Calculated properties

chalcopyrite CdSnP2 (I-42d), temperature: 300, mass of: Cd, mass: 65.4 / Boltzmann equation in the hybrid HSE06, with Cd's mass set to 65.4 / share of the lattice thermal conductivity that is tunnelling between modes at 300 K by the Boltzmann equation in HSE06, with one element's mass changed 0.71 % / share of the heat-carrying phonons' scattering that is by four-phonon collisions at 300 K by the Boltzmann equation in HSE06, with one element's mass changed 16.9 % / free path beyond which half of the heat is carried at 300 K by the Boltzmann equation in HSE06, with one element's mass changed 421.4 nm / lattice thermal conductivity along a at 300 K by the Boltzmann equation in HSE06, with one element's mass changed 26.59 W/(m K) / lattice thermal conductivity along b at 300 K by the Boltzmann equation in HSE06, with one element's mass changed 26.59 W/(m K) / lattice thermal conductivity along c at 300 K by the Boltzmann equation in HSE06, with one element's mass changed 29.67 W/(m K)
LiSrAs (Pnma), temperature: 300, mass of: Sr, mass: 40.1 / Boltzmann equation in the hybrid HSE06, with Sr's mass set to 40.1 / share of the lattice thermal conductivity that is tunnelling between modes at 300 K by the Boltzmann equation in HSE06, with one element's mass changed 6.00 % / share of the heat-carrying phonons' scattering that is by four-phonon collisions at 300 K by the Boltzmann equation in HSE06, with one element's mass changed 12.0 % / free path beyond which half of the heat is carried at 300 K by the Boltzmann equation in HSE06, with one element's mass changed 17.3 nm / lattice thermal conductivity along a at 300 K by the Boltzmann equation in HSE06, with one element's mass changed 2.89 W/(m K) / lattice thermal conductivity along b at 300 K by the Boltzmann equation in HSE06, with one element's mass changed 4.16 W/(m K) / lattice thermal conductivity along c at 300 K by the Boltzmann equation in HSE06, with one element's mass changed 2.46 W/(m K)